{"formula": "tetragonal Pd4Se", "sg": "P-421c", "case": "(001)-oriented surface, 5.6 Å thick film", "xc": "DFT (PBEsol)", "workfunction [eV]": 4.95}
{"formula": "L10 NiPt", "sg": "P4/mmm", "case": "(110)-oriented surface, 5.7 Å thick film", "xc": "DFT (PBEsol)", "average DOS within approximately ±0.2 eV of the Fermi level [states/eV per atom]": 1.659, "spin polarisation in the vicinity of the Fermi level [%]": -45.48, "maximum spin magnetic moment on a single atom [Bohr magnetons]": 0.873}